Calculated properties

K8BaSe6 (I-42m); HSE06; computed energy gap: 0.00 eV
C16H14N2O2 (P-1); r²SCAN+rVV10; number of electrons in occupied 2p states per C atom: 2.8; occupied C 2p band centre relative to the VBM: -5.04 eV; number of electrons in occupied 1s states per H atom: 0.6; occupied H 1s band centre relative to the VBM: -5.81 eV; number of electrons in occupied 2p states per O atom: 4.6; occupied O 2p band centre relative to the VBM: -4.71 eV
Ba₃Ga(BO₃)₃ (R-3); r2SCAN; in-plane (ab) hole effective mass: 10 m0; hole eff. mass (c direction): 18 m0
Rb₂BaZn₂Se₄ (C2/m); r²SCAN+rVV10; atomic volume: 30.9 Å³ per atom